We ran transition-state theory on optB88-vdW//r2SCAN+rVV10 on Mo(CO)6 adsorbed on a full inhibitor layer of ethanol (bound by EtOH + OH* → C2H5O* + H2O; 5.4 per nm²) on a-Al2O3 with a surface OH coverage of 7.2 per nm² (surface cell area 1.11 nm², p = 10 Pa) (remark: not checked against measurements; one patch of a glass that a learned potential made; the slab has a lower form; with estimated vibrations) and found that its log10 of the equilibrium fractional coverage by the intact molecule at 250 °C, ignoring reactions is -6.0.

When dicarbonyl(methylcyclopentadienyl)(nitrosyl)molybdenum adsorbed on a full inhibitor layer of acetic acid (bound by AcOH → C2H3O2* + ½ H2; 5.6 per nm²), less one molecule per cell, on bare TiN(100) (1.78 nm² cell, gas at 10 Pa) is calculated with transition-state theory on rev-vdW-DF2//r2SCAN+rVV10 (remark: not checked against measurements; its electronic state is in doubt; with estimated vibrations), the log10 of the equilibrium fractional coverage by the intact molecule at 250 °C, ignoring reactions is -6.8.

We ran transition-state theory on r2SCAN+rVV10 on tetrakis(dimethylamido)hafnium adsorbed on a full inhibitor layer of butanoic acid (bound by nPrCOOH + NH2* → C4H7O2* + NH3; 4.3 per nm²), less one molecule per cell, on amorphous Si3N4 with 4.3 NH2 and 4.3 NH per nm² (1.16 nm² cell, gas at 10 Pa) (remark: not checked against measurements; one patch of a glass that a learned potential made; the slab has a lower form; with estimated vibrations) and found that its log10 of the equilibrium fractional coverage by the intact molecule at 250 °C, ignoring reactions is -8.6.

We ran transition-state theory on HSE06-D3(BJ)//r2SCAN+rVV10 on H2 adsorbed on AlN(0001), with NH2 on three in four of the top Al atoms and NH3 on the rest, carrying the product of N-H* + Ru(EtCp)2 → N-Ru(EtCp)* + EtCpH (surface cell area 1.00 nm², p = 10 Pa) (remark: not checked against measurements; the polar slab has an unscreened field; the precursor's own reaction is doubtful; the reference surface relaxed to a lower form) and found that its log10 of the equilibrium fractional coverage by the intact molecule at 250 °C, ignoring reactions is -7.2.

We ran transition-state theory on rev-vdW-DF2//r2SCAN+rVV10 on HfCl4 adsorbed on a full inhibitor layer of N,N-dimethylaniline (bound by PhNMe2 → C8H10N* + ½ H2; 1.9 per nm²), less one molecule per cell, on bare ruthenium(0001) (surface cell area 1.57 nm², p = 10 Pa) (remark: not checked against measurements; with estimated vibrations) and found that its log10 of the equilibrium fractional coverage by the intact molecule at 250 °C, ignoring reactions is 0.0.

When methoxo(methyl)bis(methylcyclopentadienyl)hafnium adsorbed on a full inhibitor layer of (dimethylamino)trimethylsilane (bound by SiMe3(NMe2) + H* → SiC3H9* + C2H7N; 2.8 per nm²), less one molecule per cell, on a-SiO2 with a surface OH coverage of 4.1 per nm² (surface cell area 1.45 nm², p = 10 Pa) is calculated with transition-state theory on ωB97M-V//r2SCAN+rVV10 (remark: not checked against measurements; one patch of a glass that a learned potential made; the slab has a lower form; with estimated vibrations), the log10 of the equilibrium fractional coverage by the intact molecule at 250 °C, ignoring reactions is -4.9.

When HfCl4 adsorbed on a full inhibitor layer of butanethiol (bound by BuSH + OH* → C4H9S* + H2O; 5.7 per nm²), less one molecule per cell, on wz-CoO(0001) with 5.7 bridging OH nm⁻², as a model of the native oxide on cobalt (surface cell area 1.40 nm², p = 10 Pa) is calculated with transition-state theory on r2SCAN+rVV10 (remark: not checked against measurements; with estimated vibrations), the log10 of the equilibrium fractional coverage by the intact molecule at 250 °C, ignoring reactions is -3.6.

We ran transition-state theory on rev-vdW-DF2//r2SCAN+rVV10 on tricarbonyl(trimethylenemethane)ruthenium adsorbed on a full inhibitor layer of acetylacetone (enol) (bound by Hacac → C5H7O2* + ½ H2; 3.3 per nm²) on bare molybdenum(110) (surface cell area 1.54 nm², p = 10 Pa) (remark: not checked against measurements; with estimated vibrations) and found that its log10 of the equilibrium fractional coverage by the intact molecule at 250 °C, ignoring reactions is -10.2.

We ran transition-state theory on r2SCAN+rVV10 on Mo(CO)6 adsorbed on a full inhibitor layer of benzotriazole (bound by benzotriazole → C6H5N3*; 2.0 per nm²) on bare tungsten(110) (surface cell area 1.48 nm², p = 10 Pa) (remark: not checked against measurements; with estimated vibrations) and found that its log10 of the equilibrium fractional coverage by the intact molecule at 250 °C, ignoring reactions is -9.2.

We ran transition-state theory on ωB97M-V//r2SCAN+rVV10 on Mo(CO)6 adsorbed on amorphous WO3 with 4.1 OH per nm² (a model of tungsten's native oxide) (1.46 nm² cell, gas at 10 Pa) (remark: not checked against measurements; one patch of a glass that a learned potential made) and found that its log10 of the equilibrium fractional coverage by the intact molecule at 250 °C, ignoring reactions is -7.3.

We ran transition-state theory on r2SCAN+rVV10 on tetrakis(dimethylamido)zirconium adsorbed on a full inhibitor layer of bis(dimethylamino)dimethylsilane (bound by SiMe2(NMe2)2 + H* → SiC4H12N* + C2H7N; 2.3 per nm²), less one molecule per cell, on hydroxylated m-ZrO2(-111) with 4.5 bridging OH/nm² (surface cell area 1.33 nm², p = 10 Pa) (remark: not checked against measurements; with estimated vibrations) and found that its log10 of the equilibrium fractional coverage by the intact molecule at 250 °C, ignoring reactions is -1.9.

We ran transition-state theory on optB88-vdW//r2SCAN+rVV10 on MoCl5 adsorbed on a full inhibitor layer of ethanol (bound by EtOH + OH* → C2H5O* + H2O; 4.7 per nm²) on a-Ta2O5 with a surface OH coverage of 4.7 per nm² (surface cell area 1.27 nm², p = 10 Pa) (remark: not checked against measurements; it binds more strongly between the inhibitors; one patch of a glass that a learned potential made; rates may be too high at low temperature; the slab has a lower form; with estimated vibrations) and found that its log10 of the equilibrium fractional coverage by the intact molecule at 400 °C, ignoring reactions is -8.3.

When dichlorobis(cyclopentadienyl)hafnium adsorbed on a-HfO2 with a surface OH coverage of 6.7 per nm² (surface cell area 1.19 nm², p = 10 Pa) is calculated with transition-state theory on HSE06-D3(BJ)//r2SCAN+rVV10 (remark: not checked against measurements; one patch of a glass that a learned potential made), the log10 of the equilibrium fractional coverage by the intact molecule at 250 °C, ignoring reactions is 0.0.

We ran transition-state theory on optB88-vdW//r2SCAN+rVV10 on bis(ethylcyclopentadienyl)ruthenium adsorbed on a full inhibitor layer of iodoethane (bound by EtI → C2H5* + I*; 2.7 per nm²), less one molecule per cell, on bare Cu(111) (1.48 nm² cell, gas at 10 Pa) (remark: not checked against measurements; with estimated vibrations) and found that its log10 of the equilibrium fractional coverage by the intact molecule at 250 °C, ignoring reactions is -3.3.

When HfCl4 adsorbed on a full inhibitor layer of butylphosphonic acid (bound by BuPO3H2 + OH* → PC4H10O3* + H2O; 3.4 per nm²) on amorphous MoO3 with 4.1 × 10¹⁴ OH/cm² (model of Mo native oxide) (surface cell area 1.46 nm², p = 10 Pa) is calculated with transition-state theory on ωB97M-V//r2SCAN+rVV10 (remark: not checked against measurements; a structure isn't fully relaxed; one patch of a glass that a learned potential made; with estimated vibrations), the log10 of the equilibrium fractional coverage by the intact molecule at 250 °C, ignoring reactions is 0.0.